Computed values

subsurface interstitial N under the Al/Sc-terminated Al3Sc(111) surface (the most weakly bound atom of an adsorbed layer of 4.6 N atoms/nm² (4 per cell), with the others left on the surface, most stable site up to 2.15 Å deep) was studied in r2SCAN+rVV10 on rescaled rev-vdW-DF2 geometries (remark: the same calculation in rev-vdW-DF2 missed its lab check on pure metals), where its E − E(N on surface) equals 0.11 eV.